First-principles data

Crystal & Symmetry & System & expt. & Theory & Calculated VBM–CBM gap [eV] \\
\hline
Fe$_5$Ga & C2/m, #12 & under uniaxial strain of +2.4% in the [010] direction & - & HSE06 & 0.00 \\
BaCaIrAgN & Imma, #74 & under biaxial strain of -1% in the (001) plane & - & HSE06 & 0.00 \\
AgPb2Br5 & C2/c & at 1.5 GPa & - & PBEsol0+SOC & 3.01 \\
CaPdZnGa$_2$ & I$\bar{4}$m2, #119 & - & - & HSE06 & 0.00 \\
PbSe$_2$ & Pa$\bar{3}$, #205 & under biaxial strain of -1.2% in the (111) plane & - & HSE06 & 0.98 \\
4H-ZnS & P6$_3$mc, #186 & - & band gap 3.85 eV (4H) & HSE06 & 3.32 \\
CaCu$_2$ & Imma, #74 & constrained to the CaAu$_2$ lattice & - & HSE06 & 0.00 \\
BaCa2Br6 & P-31m & -1.2% uniaxial strain along [0001] & - & HSE06 & 5.87 \\
Y2GeSe & R-3m & - & - & HISS & 0.00 \\
orthorhombic tridymite (SiO$_2$) & C222$_1$, #20 & under biaxial strain of +0.5% in the (001) plane & unstrained SiO2 (α-quartz, P3121): band gap 8.9 eV & HSE06 & 7.36 \\
MgCd$_3$S$_3$Se & P3m1, #156 & under biaxial strain of +2.4% in the (0001) plane & - & HSE06 & 2.10 \\
La$_2$Zn$_2$GeSn & P$\bar{6}$m2, #187 & - & - & HISS & 0.00 \\
Mg3Te2S & Cc & at 1.5 GPa & - & HISS & 3.68 \\
AgHg$_2$GaS$_4$ & I$\bar{4}$2m, #121 & - & - & evGW@r2SCAN & 0.98 \\
AgCu2SbTe4 & I-42m & on the lattice of AgCu2AsTe4 & - & r²SCAN & 0.00 \\
CsLiZnTe$_2$ & I$\bar{4}$m2, #119 & - & - & HISS+SOC & 2.41 \\
AgNiP & P$\bar{6}$m2, #187 & - & - & PBEsol+DMFT & 0.00 \\
Pb$_3$ZnSTe$_3$ & Amm2, #38 & - & - & LDA (VWN) & 0.68 \\
VWSe3Te & P3m1 & on the lattice of NbWSe3Te & - & HSE06+D3(BJ) & 0.36 \\
LiSbSe$_2$ & R$\bar{3}$m, #166 & - & - & HSE06 & 1.03 \\
Ag2ZnPbSe4 & I-4 & on the lattice of Ag2ZnGeSe4 & - & PBEsol & 0.00 \\
KNO$_2$ & Cm, #8 & - & - & HSE06 & 4.52 \\
ScZnRhO$_4$ & Imma, #74 & under biaxial strain of -0.75% in the (100) plane & - & HSE06 & 2.70 \\
KLiS & P4/nmm, #129 & constrained to the RbLiS lattice & - & PBE0@PBE & 4.53 \\
InPS$_2$Se$_2$ & C2, #5 & - & - & LDA & 1.69 \\
TiPtS2Se2 & C2/m & - & - & r2SCAN+rVV10 & 0.20 \\
Ta$_3$Cr$_2$ & I4/mmm, #139 & - & - & HSEsol & 0.00 \\
AlYSn2 & I4/mmm & on the lattice of MgYSn2 & - & HSE06 & 0.00 \\
SnGe$_2$C & R3m, #160 & under biaxial strain of +2% in the (0001) plane & - & HSE06 & 0.00 \\
SrInSn4 & C2/m & - & - & HSE06 & 0.00 \\
damiaoite (PtIn$_2$) & - & - & - & rVV10 & 0.00 \\
Be$_2$CuInS$_4$ & I$\bar{4}$2m, #121 & constrained to the Be$_2$CuGaS$_4$ lattice & - & HSE06 & 3.18 \\